First-principles data

| Crystal | Symmetry | System | Theory | Remark | Result |
|---|---|---|---|---|---|
| GaN(10-10), with one F on each top Ga and one H on each top N | - | Mo atom (in Cl2MoO2; bonded to 2 O and 2 Cl, and to 2 F of the surface) of reacted MoO2Cl2 (turned into Cl2FMoO2 (with F from the slab, on F and Ga)), θ = 1.01 nm⁻² | r2SCAN ΔSCF on r2SCAN+rVV10 geometries | its lab check passed, but had no case like this; its calibration, in a metal, may not carry over; other products may be lower; less sure, as electrons probably drifted into a level that the hole pulls down; functionals disagree widely; less sure for a transition metal in a compound | Mo 3d5/2 binding energy (referenced to the vacuum level of the adsorbate-free surface, calibrated to one measured line) 239.01 eV |
| HfO₂(001) (monoclinic, clean surface) | - | ordered monolayer of the phosphonic acid C6H6F9O3P (R-PO(OH)2 → RPO3H* + H*, R = 1H,1H,2H,2H-perfluorohexyl, H* on a surface anion), packing density 1.9 molecules/nm², 1 per supercell | r2SCAN+rVV10 on rev-vdW-DF2 geometries | not checked against measurements; the surface may rebuild to a lower form; protons moved, so the layer isn't quite the equation's product; includes a rearrangement of the surface | ΔE_rxn per molecule (vs uncoated surface + gas, negative if favourable) -5.39 eV |
| cubic diindium trioxide | - | complex formed by a Mg dopant on an In site and a Mg dopant on an In site, charge -1, spin 1/2, on the In site with 6 O at a mean 2.18 Å and the In site with 6 O at a mean 2.19 Å, about C1 symmetry, nucleus: In with 6 O at 2.12 to 2.27 Å, 2.27 Å from the atom with the most spin | HSE06 hybrid DFT | this charge is never the stable one; the isotropic part lacks core polarization | isotropic part of the ¹¹⁵In hyperfine interaction -66.4 MHz; ¹¹⁵In anisotropic HF coupling A_aniso (A∥ = A_iso + 2A_aniso) -2.83 MHz |
| nitrogen dangling bond with three Ga neighbours plus an added F atom, near the interface of an Al₂O₃ on GaN(0001) stack | - | d = 1.2 Å into GaN, interface 2: N-polar GaN(000-1)/Al₂O₃ | HSE06 hybrid DFT | one site in one model; the site was built around H, so may be tight; a lower structure may be missing; the passivant doesn't stay bonded at the defect; the defect moves or rebonds away from this site; its depth differs with its charge; not checked against measurements | passivation reaction energy relative to F₂ molecules, with the Fermi level at GaN midgap (negative if exothermic) -2.24 eV; passivation reaction energy (negative if exothermic) from HF, releasing 1/2 H₂, Fermi level at mid-gap of GaN 0.67 eV |
| clean β-Mo₂N(001) | - | etch step *Mo + *NH2 + HF(g) → *Mo-F + NH3(g) (HF turning NH2 into NH3; once the site has reacted with 2 HF), periodic surface cell, 1.44 nm² in area | r2SCAN+rVV10 | r2SCAN+rVV10's magnetism here may be an artefact; the surface is metastable, as it has a lower form | ZPE correction to the activation energy from the adsorbed state -0.03 eV; zero-point contribution to the energy of the transition state above the separated reactants 0.02 eV; zero-point energy contribution to the adsorption energy prior to reaction 0.05 eV |
| hafnium zirconate | Pc | complex formed by an Y dopant on a Hf site and an Al dopant on a Hf site, polar orthorhombic phase, Hf and Zr in alternate (001) planes, charge -1, spin 1/2, about C1 symmetry, nucleus: Zr with 7 O at 2.02 to 2.33 Å, 2.33 Å from the atom with the most spin | HSE06 hybrid DFT | this charge is never the stable one; the isotropic part is numerically unsure by about 3 MHz; the isotropic part lacks core polarization | ⁹¹Zr principal hyperfine coupling constant of smallest magnitude 4.79 MHz; ⁹¹Zr principal hyperfine coupling constant of intermediate magnitude 5.40 MHz; largest-magnitude principal value of the ⁹¹Zr hyperfine tensor 5.90 MHz |
| the aqueous cleavage of the Ge-O bond of GeH(SiH3)2-OH (a cluster model of SiGe) by HCl | - | 3 further explicit waters, etchant at 1 mol/L, its parts already together, an alternative to the lowest path found, direct path with no adduct | r2SCAN-D4/SMD//B3LYP-D4 | this method missed its lab check | Δ‡G at 25 °C (greatest increase from the reactants or any preceding local minimum) 29.8 kJ mol⁻¹ |
| reaction RuCl2(CO)3* → RuCl2(CO)2* + CO* on Ru/Si-terminated CsCl-type RuSi(110) precovered with 4.1 I per nm² | - | slab area 0.97 × 10⁻¹⁴ cm² per cell | harmonic transition-state theory on rev-vdW-DF2 | this method missed its lab check on clean surfaces' barriers; may be too fast, as any rise to the separated fragments isn't counted | log10 of the rate constant of the forward reaction in s⁻¹ at 200 °C -4.9; log10 of the rate constant of the forward reaction in s⁻¹ at 300 °C -2.2; log10 of the rate constant of the forward reaction in s⁻¹ at 400 °C -0.3; log10 of the reactive sticking coefficient at 300 °C, neglecting site blocking by the layer -5.3 |
| Si(100)-(2×1):Cl with one Cl bonded to each Si of every dimer | - | band of the Si-Cl stretch of Cl bonded to Si (the higher in wavenumber of 2 such; one mode per cell), computational cell 1.2 nm² in area | rev-vdW-DF2 | not checked against measurements | IR intensity per cell with the field normal to the surface 92 km/mol |
| periclase (magnesium monoxide) | - | Rh dopant on a Mg site, charge +2, spin 1/2, about D4h symmetry, nucleus: Rh with 6 O at 1.99 to 2.04 Å, part of the defect and with the most spin | r2SCAN on HSE06 geometries | - | N↑ − N↓ in the atom's Voronoi cell 0.659 electrons |
| a single Bi adatom on Ir(100) | - | - | RPBE | the same calculation in r2SCAN+rVV10 missed its lab check on barriers | surface migration energy by the hopping mechanism, easiest direction 0.863 eV |
| TaP | I41md | free-standing 0.57 nm thick (001) film, 4 atomic layers, unlike faces with the top one Ta-terminated, with 9 O atoms/nm² adsorbed in an ordered layer on the top face, 300 K, current along the less conductive in-plane <100> axis | r2SCAN meta-GGA | not checked against measurements; for the clean film: magnetic here, unlike the bulk, perhaps spuriously; for the clean film: functionals differ widely on its moments | ballistic conductance normalised by that of the bare film for the same transport direction 1.05 |
| surface-hydroxylated (0001) α-Al₂O₃ (areal density of bridging OH = 15.3 nm⁻²) | - | surface O atom (bonded to H and 2 Al, and to Ga of the adsorbate; donating 2 H bonds to O; level with the adsorbate-free surface's top heavy atom; one of 3 alike) beside the adsorbed product of the step O-H* + Ga2Cl6 → O-Ga2Cl5* + HCl, θ = 0.73 nm⁻² | r2SCAN on r2SCAN+rVV10 geometries | the product may have lower forms | Bader charge on O in the ground state -1.48 e; QTAIM charge of O in the presence of the core hole, including the hole's charge -0.93 e; spread of initial-state O 1s binding-energy shifts over like sites (maximum minus minimum) 0.26 eV |
| nickel | Fm-3m | I diffusing interstitially, ferromagnetic, at rest I takes a site of Ni and pushes that atom out, at the highest saddle for diffusion in three dimensions, I next to 8 Ni, host Ni displaced off the lattice sites | RPBE | rough, from a coarse k-mesh | trace of the relaxation volume tensor 35.2 Å³ |
| Mn at the Σ13 (431) symmetric tilt boundary with a [-111] tilt axis in bcc molybdenum | - | substituted for Mo, areal solute concentration 3.95 atoms/nm² | DFT (PBEsol) | the functionals differ on the solute's moment | local magnetic moment on the Mn solute 1.07 Bohr magnetons |
| wurtzite AlN | P63mc | Hf on Al's site, net spin 0 μB at charge +1 and 1 μB at charge 0 | HISS + one-dimensional multiphonon theory with HSE06 coupling | the carrier changes its orbital on the way; from an extrapolated curve; such values missed their lab check badly, and real capture can be far faster | direct multiphonon-emission cross section for conduction-band electron capture at 300 K, q = +1 4.8e-14 cm² |